Simulation summary

Within r²SCAN on HSE06 geometries, the point defect Si_Hf in monoclinic hafnium oxide (space group P2_1/c) (charge +1, spin 1/2, about C1 symmetry, nucleus: O with 3 Hf at 2.07 to 2.19 Å and 1 O at 2.19 Å, with the most spin) is found to have an eQV_zz/h at the ¹⁷O nucleus of -6.83 MHz and a site spin magnetisation (Voronoi-cell integration) of 0.478 electrons.
A F_O-Mg_Si pair in low quartz (silica) (charge 0, spin 1/2, about C1 symmetry, nucleus: O with 1 Si at 1.56 Å and 1 Mg at 1.82 Å, 3.16 Å from the atom with the most spin) was studied in r²SCAN on HSE06 geometries (remark: HSE06, which gave the structure, may spread the hole too far), where its eQV_zz/h at the ¹⁷O nucleus equals -1.90 MHz and its site spin magnetisation (Voronoi-cell integration) equals 0.090 electrons.
Within r²SCAN on HSE06 geometries, a Ge_Al-Va_Al pair in sapphire (alumina) (charge -1, spin 1/2, about C1 symmetry, nucleus: O with 4 Al at 1.87 to 2.02 Å, 2.5 Å from the atom with the most spin) is found to have an eQV_zz/h at the ¹⁷O nucleus of -0.98 MHz and a site spin magnetisation (Voronoi-cell integration) of 0.120 electrons.
Mn on Ga's site in β-Ga2O3 (space group C2/m) (charge 0, spin 2, on the Ga site with 6 O at a mean 2.00 Å, about C1 symmetry, nucleus: O with 2 Ga at 1.81 to 1.90 Å and 1 Mn at 2.07 Å, 2.07 Å from the atom with the most spin) was studied in PBEsol on HSE06 geometries (remark: the sign means little, as η is near 1), where its eQV_zz/h at the ¹⁷O nucleus equals -4.25 MHz.
Cr on Ga's site in InGaZnO4 (space group P2/m) (Ga and Zn ordered in rows, charge +2, spin 1/2, about Cs symmetry, nucleus: O with 1 Cr at 1.63 Å and 2 Zn at 2.16 Å, 1.63 Å from the atom with the most spin) was studied in r²SCAN on HSE06 geometries, where its eQV_zz/h at the ¹⁷O nucleus equals -1.69 MHz and its site spin magnetisation (Voronoi-cell integration) equals -0.086 electrons.
The point defect Ge_Hf in HZO (space group Pc) (polar orthorhombic phase, Hf and Zr in alternate (001) planes, charge -1, spin 1/2, about C1 symmetry, nucleus: O with 2 Zr at 2.12 to 2.19 Å, 1 Hf at 2.20 Å and 1 Ge at 2.31 Å, 2.31 Å from the atom with the most spin) was studied in r²SCAN on HSE06 geometries (remark: this charge is never the stable one), where its eQV_zz/h at the ¹⁷O nucleus equals 1.11 MHz and its site spin magnetisation (Voronoi-cell integration) equals 0.092 electrons.
Within r²SCAN on HSE06 geometries, an O_C-Va_C pair in diamond (carbon) (charge 0, spin 1, about C3v symmetry, nucleus: O with 3 C at 1.53 Å, part of the defect, 2.73 Å from the atom with the most spin) is found to have an eQV_zz/h at the ¹⁷O nucleus of 13.1 MHz and a site spin magnetisation (Voronoi-cell integration) of 0.010 electrons.
Within PBEsol on HSE06 geometries, the point defect N_O in anatase (titanium dioxide) (charge 0, spin 1/2, about C2v symmetry, nucleus: O with 3 Ti at 1.92 to 1.99 Å, 3.12 Å from the atom with the most spin, mean of 2 alike) (remark: this charge is never the stable one; the sign means little, as η is near 1) is found to have an eQV_zz/h at the ¹⁷O nucleus of -0.80 MHz.
Within r²SCAN on HSE06 geometries, C on O's site in monoclinic ZrO2 (space group P21/c) (charge -1, spin 1/2, on the O site with 4 Zr at a mean 2.21 Å, about C1 symmetry, nucleus: O with 3 Zr at 2.05 to 2.17 Å, 2.96 Å from the atom with the most spin) (remark: this charge is never the stable one) is found to have an eQV_zz/h at the ¹⁷O nucleus of -0.56 MHz and a site spin magnetisation (Voronoi-cell integration) of 0.023 electrons.
The point defect B_Ge in hexagonal germanium dioxide (charge +1, spin 1, about C1 symmetry, nucleus: O with 1 B at 1.44 Å and 1 Ge at 1.81 Å, 2.41 Å from the atom with the most spin) was studied in hybrid DFT (HSE06) (remark: a lower, rearranged state exists; the sign means little, as η is near 1), where its eQV_zz/h at the ¹⁷O nucleus equals 5.45 MHz and its electric field gradient asymmetry parameter equals 0.98.
The point defect Cu_Zn in zinc oxide (charge 0, spin 1/2, about Cs symmetry, nucleus: O with 3 Zn at 1.96 to 1.98 Å and 1 Cu at 1.99 Å, 1.99 Å from the atom with the most spin, mean of 2 alike) was studied in r²SCAN on HSE06 geometries (remark: its structure isn't quite that of the measured centre; the sign means little, as η is near 1), where its eQV_zz/h at the ¹⁷O nucleus equals -0.80 MHz.
Within r²SCAN on HSE06 geometries, a Va_O-Va_O pair in zircon-type hafnium silicate (charge -3, spin 1/2, about C1 symmetry, nucleus: O with 1 Si at 1.71 Å and 2 Hf at 2.08 to 2.17 Å, 3.76 Å from the atom with the most spin) (remark: the sign means little, as η is near 1) is found to have an eQV_zz/h at the ¹⁷O nucleus of 2.33 MHz.
The point defect Mg_Ti in antiferrodistortive strontium titanate (charge -1, spin 1/2, about C1 symmetry, nucleus: O with 2 Ti at 1.88 to 2.03 Å and 2 Sr at 2.63 to 2.66 Å, 2.77 Å from the atom with the most spin) was studied in r²SCAN on HSE06 geometries (remark: this charge is never the stable one; some of the distortion may be the host's own), where its eQV_zz/h at the ¹⁷O nucleus equals -1.07 MHz and its site spin magnetisation (Voronoi-cell integration) equals 0.023 electrons.